DFT results

La2Au2AlInGa4 (Pmm2), 1/1 superlattice by DFT (PBEsol) => density of states N(E) averaged over approximately EF ± 0.4 eV 0.298 states/eV per atom